## Cu2BeTiSe4 [P-42m]
r2SCAN meta-GGA results
total magnetic moment per atom: 0.00 Bohr magnetons per atom

## brannerite-type CdV2O6 [C2/m]
r²SCAN+D4 results
total magnetic moment per atom: 0.00 Bohr magnetons per atom

## Sr2YIrO6 [P21/c]
r2SCAN meta-GGA results
total magnetic moment per atom: 0.20 Bohr magnetons per atom

## ZrSnO4 [Cmmm]
HSE06 hybrid DFT results
total magnetic moment per atom: 0.00 Bohr magnetons per atom

## ScW2B4 [Immm]
r2SCAN meta-GGA results
total magnetic moment per atom: 0.00 Bohr magnetons per atom

## In4SbAs3 [P-43m]
r²SCAN+rVV10 results
total magnetic moment per atom: 0.00 Bohr magnetons per atom

## CuAlF5 [C2/c]
r²SCAN+U results
total magnetic moment per atom: 0.00 Bohr magnetons per atom

## MgGeP2 [I-42d]
r2SCAN meta-GGA results
total magnetic moment per atom: 0.00 Bohr magnetons per atom